Simulation summary

Task: estimate the HSEsol result for substitutional Y on the La site in a sheet of LaFI<sub>2</sub> (sublattice concentration 1/9).
Answer: computed largest gap near E<sub>F</sub> 3.707 eV and computed energy gap between occupied and unoccupied states 3.707 eV

Task: estimate the GGA-PBEsol result for a neutral H interstitial in RbMnO6I in P312 (27-atom cell) (remark: doubtful).
Answer: computed largest gap near E<sub>F</sub> 0.791 eV